Computed values

Formula, Space group, Theory, Average nearest-neighbor distance around Cu (CN = 14) [Å]
monoclinic V2CuGa intermetallic, #11, r²SCAN, 2.766